Calculated properties

According to ωB97X-D3(BJ), gaseous c-C5F8⁻ (doublet, anion of: octafluorocyclopentene) has a least positive Hirshfeld charge on one F atom of -0.14 e, a most positive Hirshfeld charge on one F atom of -0.09 e, a least positive Hirshfeld charge on one C atom of -0.14 e, a most positive Hirshfeld charge on one C atom of 0.09 e, a lowest Hirshfeld spin population on one F atom of 0.00 and a highest Hirshfeld spin population on one F atom of 0.07.

At the ωB97X-D3(BJ) level, gaseous n-C4F9 (name: nonafluorobutyl radical) shows a least positive Hirshfeld charge on one F atom of -0.07 e, a most positive Hirshfeld charge on one F atom of -0.05 e, a least positive Hirshfeld charge on one C atom of 0.13 e, a most positive Hirshfeld charge on one C atom of 0.22 e, a lowest Hirshfeld spin population on one F atom of 0.00 and a highest Hirshfeld spin population on one F atom of 0.12.